Simulation summary

## (0001) Co2Se3 surface [R-3c, #167], t_film = 7.7 Å
MS-PBEl results
calculated band gap: 0.00 eV

## RbGeSbBr6 [P312]
rev-vdW-DF2 results
calculated band gap: 2.59 eV

## (10-10) Ca3Pd2In3Ge surface [P-62m, #189], t_film = 6.6 Å
vdW-DF-cx results
calculated band gap: 0.00 eV

## Ba2Ir3O8 [C2/m, #12]
r2SCAN results
calculated band gap: 0.00 eV

## (010) ZnGaNO surface [Pmc21, #26], t_film = 16.7 Å
HSE06 results
calculated band gap: 2.35 eV

## Zr2TaFe, (110) slab, roughly 9 angstroms thick
PBEsol results
calculated band gap: 0.00 eV

## Y4IrAg3 [P4/mmm], (110) surface, 9.9 Å film
PBEsol results
calculated band gap: 0.00 eV

## HfAg, (001) slab, roughly 13 angstroms thick
r2SCAN results
calculated band gap: 0.00 eV